DFT results

r²SCAN run on Na2NiSe2 (Cmc21), (021) surface, no spin finished: surface energy = 0.4 J/m2